| Crystal | Case | Functional | Remark | Result |
|---|---|---|---|---|
| H2/Al(111), clean surface | non-dissociative adsorption, θ = 0.91 nm⁻² | r²SCAN+rVV10 | - | work function change on adsorption -0.01 eV |
| atomic I adsorbed on Al-terminated Al3Ti(110) precovered with 10.7 C per nm² | 1.4 nm² cell | rev-vdW-DF2 | the surface itself rearranges; the layer rearranges into a lower form than its reference; the layer has a lower arrangement that the search missed; may include a further rebuilding of the surface | work function change on adsorption -0.01 eV; highest harmonic wavenumber of the adsorbate 118 cm-1 |